First-principles data

Within HSE06 on r2SCAN geometries, a Ga atom (bonded to 4 O; 3.28 Å from the defect) at interstitial H (charge -1; as a hydroxyl; nearest metals Ga at 2.5 Å, Zn at 2.6 Å, Ga at 2.6 Å, In at 2.8 Å and Ga at 3.0 Å) in a-InGaZnO4 (cooling rate 270 K/ps) (remark: such values missed their lab check; a learned potential made the glass; metals trap two of the electrons, and in HSE06 such forms are almost never as stable as charge +1; includes a lasting rearrangement of the glass) is found to have a C_Q (e²qQ/h) of ⁷¹Ga of 16.6 MHz.